| Formula | Space group | System | Method | V/N [Å³/atom] |
|---|---|---|---|---|
| cubic GaCo<sub>4</sub>Lu | F-43m | - | GGA-PBEsol | 13 |
| orthorhombic ZnPtRhNb | F222 | - | HSE | 15 |
| rhombohedral Sc<sub>3</sub>S<sub>2</sub> | R-3m | - | HSE12 | 19 |
| BaP2SrZn | Cmc2_1, No. 36 | - | PBE0 | 27 |
| tetragonal SnCu<sub>2</sub>MgSe<sub>4</sub> | P-42m | - | DFT-LDA | 23 |
| orthorhombic Al<sub>2</sub>ZrZn<sub>3</sub>Ir<sub>6</sub> | Immm | +1.5% equibiaxial strain in (100) | HSE | 14 |
| cubic TiAg<sub>3</sub>KSe<sub>4</sub> | P-43m | - | PBEsol+SOC | 28 |
| orthorhombic TaLi<sub>3</sub>Se<sub>2</sub>Te<sub>2</sub> | Cmm2 | under uniaxial strain of +0.75% in the [010] direction | GGA-PBEsol | 32 |
| rhombohedral B<sub>7</sub>NAs<sub>6</sub> | R3 | - | PET-OMat-S (machine-learned potential) | 13 |
| tetragonal CrTa<sub>3</sub> | P4/mmm | - | OFR2 | 16 |
| NbMoSi4C6 | Pmm2 | - | r²SCAN | 11 |
| orthorhombic TiAgYS<sub>4</sub> | Imma | - | PET-OMAD-S+D3(BJ) (machine-learned potential) | 20 |